Calculated properties

With r2SCAN+rVV10, we obtain for Na₂NpTe₃ (sodium neptunium telluride) in C2/m, No. 12 a band centre from the valence band top (filled shells, Te 5p) of -1.29 eV.

With r²SCAN, we obtain for CuMg₂GaSe₄ (copper magnesium gallium selenide) in I4̄2m, No. 121 a band centre from the valence band top (filled shells, Se 4p) of -2.92 eV.

With r2SCAN+rVV10, we obtain for RbHgPuSe₃ (rubidium mercury plutonium selenide) in Cmcm, No. 63 a band centre from the valence band top (filled shells, Pu 5f) of -0.77 eV, an electrons per atom (filled shells, Se 4p) of 4.7 and a band centre from the valence band top (filled shells, Se 4p) of -2.63 eV.

With r2SCAN+rVV10, we obtain for Cs3As2Br6Cl3 in P-3m1 a band centre from the valence band top (filled shells, Br 4p) of -1.99 eV, an electrons per atom (filled shells, Cl 3p) of 5.6 and a band centre from the valence band top (filled shells, Cl 3p) of -1.96 eV.

With r2SCAN+rVV10, we obtain for Rb₃InSb₂ (rubidium indium antimonide) in Ibam, No. 72 a band centre from the valence band top (filled shells, Sb 5s) of -8.06 eV, an electrons per atom (filled shells, Sb 5p) of 4.2 and a band centre from the valence band top (filled shells, Sb 5p) of -1.01 eV.

Calculations on Cs₂Bi₂ZnS₅ (cesium bismuth zinc sulfide) in Pnma, No. 62 with r2SCAN+rVV10 yield a band centre from the valence band top (filled shells, Zn 3d) of -6.05 eV, an electrons per atom (filled shells, S 3p) of 4.9 and a band centre from the valence band top (filled shells, S 3p) of -1.87 eV.

With r2SCAN+rVV10, we obtain for C₇H₇Cl₅Ru in P1̄, No. 2 a band centre from the valence band top (filled shells, Cl 3p) of -3.14 eV.

With r²SCAN, we obtain for Ag2GeS3 in Cc a band centre from the valence band top (filled shells, S 3p) of -3.29 eV.

With r2SCAN+rVV10, we obtain for La₃CBr₅ in C2/c, No. 15 a band centre from the valence band top (filled shells, Br 4p) of -3.32 eV.

With r2SCAN+U+rVV10, we obtain for RbAgMoCl6 in P312 a band centre from the valence band top (filled shells, Cl 3p) of -2.72 eV.

With r²SCAN, we obtain for Gd₅AgS₈ (gadolinium silver sulfide) in I4̄, No. 82 a band centre from the valence band top (filled shells, S 3p) of -2.54 eV.

Calculations on CsLi₂TlBr₆ (cesium lithium thallium bromide) in P1, No. 1 with r2SCAN+rVV10 yield a band centre from the valence band top (filled shells, Br 4p) of -1.12 eV.